Rh self-diffusion along the coincidence interface of Rh(111) with N-terminated WC-type TaN(0001), near-coincidence 16:13 cell, rotated through 13.9°, TaN layer under 1.5% and 1.5% in-plane strain / RPBE (remark: the same calculation in r2SCAN missed its lab check; an idealized interface; may depend on the cell's width) / Rh self-interstitial Em ∥ [-101] 1.29 eV / Rh self-interstitial Em ∥ [1-21] 1.29 eV